DFT results

At the DFT-r2SCAN level, WTiB2 (space group Amm2, #38) shows a density of 10.27 g/cm³, a cohesive energy of 7.08 eV/atom and a states at Fermi level of 0.181 per eV per atom. At the DFT-r2SCAN level, ZnBe2N2 (space group R-3m) shows a density of 4.17 g/cm³, an energy above competing phases of 112 meV/atom and a cohesive energy of 4.44 eV/atom.